First-principles data

* Cl3 I1 Pd1 Rb2 (Amm2): DFT-HSE06 calculated band gap 2.40 eV
* Co3N (P6322), B substituting for N, 1 in 6: DFT-HSE06 electronic DOS in a window of about ±0.4 eV centered on the Fermi energy 0.188 states/eV per atom, spin polarization P close to the Fermi level 18.74 %, net spin magnetization integrated over the cell 31.92 μ_B, highest spin magnetic moment among all atomic sites 1.876 μ_B
* In4NPAs2 (Pm), O substituting for P, 1 in 4: DFT-PBEsol ΔE_sub -1.84 eV
* Ag1 Ga2 Na1 S4 (I-4), Ag_{Ga}⁰ (site 1 of 2), 32-atom host supercell: DFT-r2SCAN net spin magnetization integrated over the cell 1.998 μ_B, highest spin magnetic moment among all atomic sites 0.267 μ_B
* potassium calcium bromide (R-3), V_{Ca}⁰, 30-atom host supercell: DFT-r2SCAN average outward breathing displacement of the defect's nearest neighbours 0.072 angstrom, maximum host-atom displacement Δr_max 0.360 angstrom
* C1 Nb1 Ta1 (P3m1), vanadium on the niobium site, V doping level: 25%: MVS electronic DOS in a window of about ±0.4 eV centered on the Fermi energy 0.313 states/eV per atom
* D022 TaPd₃, Ti_{Pd} (site 1 of 2), 1 in every 27 substituted: DFT-r2SCAN lattice parameter a 3.907 angstrom, c-axis lattice parameter 7.990 angstrom, average distance from the dopant site to its 12 nearest neighbors 2.785 angstrom, ΔV_atom/V_atom 0.413 %
* C2 Hf1 Ti2(11-20) (R-3m), 6.3 Å thin film: r2SCAN+SOC electronic DOS in a window of about ±0.2 eV centered on the Fermi energy 0.771 states/eV per atom
* Hg2 S3 Zn1 (Cmc2₁): HSEsol average electron effective mass 0.10 m_0
* ordered AlP₀.₆Sb₀.₄ (Imm2): DFT-r2SCAN (remark: doubtful) average electron effective mass 0.34 m_0
* Pd5Au (Cmmm): DFT-PBEsol Debye characteristic temperature from elastic data 263.7 K
* Al1 Cl6 Fr2 K1(110) (Fm-3m), 7.5 Å thin film: PET-MAD-S 1.6 (machine-learned potential) E_surf 0.23 J/m^2
* C3 Ta5 V1 (P3m1), Vac_{Ta}⁰ (site 1 of 5), 36-atom host supercell: DFT-PBEsol electronic DOS in a window of about ±0.4 eV centered on the Fermi energy 0.465 states/eV per atom
* Cd1 Hg1 Te3 Zn1(11-20) (P3m1), 6.7 Å thin film: DFT-r2SCAN E_surf 0.23 J/m^2
* Ga1 In3 P1 Sb3 (Cm): DFT-r2SCAN lattice parameter a 14.64 angstrom, b 4.445 angstrom, c-axis lattice parameter 7.725 angstrom, density ρ 5.437 g cm⁻³, mean nearest-neighbor separation 2.615 angstrom, β angle of the conventional unit cell 100.0 deg
* Ru3Te8 (R-3), neutral Te vacancy (4-fold site), 33-atom cell, Ru-rich: r2SCAN+SOC (remark: doubtful: it includes the strain energy of another functional's geometry) formation enthalpy 3.10 eV
* Cr3 V1 W2(110) (P4/mmm), 8.4 Å thin film: DFT-r2SCAN E_surf 3.45 J/m^2
* Al4 Ba1 Pt4 (I4/m): DFT-r2SCAN cell volume per atom 19.8 Å³ per atom
* Ag1 Au1 In2 Pd1 (P3m1): r2SCAN+SOC electronic DOS in a window of about ±0.4 eV centered on the Fermi energy 0.372 states/eV per atom
* La4 N4 Pd1 Pt1 (Cmmm): HSE12s (remark: doubtful: it includes the strain energy of another functional's geometry) ΔH_mix relative to La₂PtN₂ (I4/mmm) and La₂PdN₂ (I4/mmm) -1.253 meV per atom
* TiMoAl6 (P4/mmm), neutral N interstitial, 32-atom cell, from the pure elements: PET-MAD-S 1.6 (machine-learned potential) formation enthalpy -0.14 eV
* Cu2 Y3 Zn4, (001)-oriented film, roughly 8 angstroms thick, using the ordered phase's crystallographic axes: vdW-DF-cx electronic DOS in a window of about ±0.2 eV centered on the Fermi energy 0.929 states/eV per atom
* Cd3ZnS2Se2 (Amm2), (010) surface, 10.5 Å film: DFT (LDA) calculated lowest direct bandgap 1.057 eV
* Ge1 Mg3 P4 Rb2 (C222), S_{P}, 1 in every 16 substituted: DFT-r2SCAN ΔE_sub -1.22 eV
* Co4Ni3 (P63/m), neutral Co vacancy (next to 9 Co and 3 Ni), 28-atom cell: SOGGA electronic DOS in a window of about ±0.4 eV centered on the Fermi energy 1.117 states/eV per atom, spin polarization P close to the Fermi level -67.67 %, net spin magnetization integrated over the cell 33.03 μ_B, highest spin magnetic moment among all atomic sites 1.728 μ_B
* Ge4Si11C (Pm), P substituting for Si (site 9 of 11), 1 in 22: DFT-HSE06 electronic DOS in a window of about ±0.4 eV centered on the Fermi energy 0.098 states/eV per atom
* Ge12 Pt4 Th1 (Im-3), Ag_{Pt}, 1 in every 8 substituted: DFT-r2SCAN electronic DOS in a window of about ±0.4 eV centered on the Fermi energy 0.398 states/eV per atom
* Bi3 Pd2 Sr2(100) (C2/m), 15.9 Å thin film: WC E_vac − EF 2.77 eV
* Ga1 O8 V3 (P1), Se_{O} (site 6 of 8), 1 in every 24 substituted: DFT-r2SCAN net spin magnetization integrated over the cell 6 μ_B
* Nb4 Si3 Ta1 (I4/mcm): PET-OMat-S (machine-learned potential) cell volume per atom 16.2 Å³ per atom
* L21 ZrPd₂In(110), 9.2 Å thin film: DFT-r2SCAN E_vac − EF 3.94 eV
* Ga2 N1 Ta3(001) (P4₁32), 7.0 Å thin film: HSE03 (remark: doubtful: it includes the strain energy of another functional's geometry) E_surf 2.35 J/m^2